Calculations on an individual W adatom at the Ag(111) B-step with triangular microfacets with r2SCAN+rVV10 (remark: this method missed its lab check on barriers; the adatom is metastable, as it's lower once it enters or rearranges the surface; it may sink or react before it hops; a lower route may have been missed) yield a migration barrier along the step bottom, by hopping of 0.337 eV.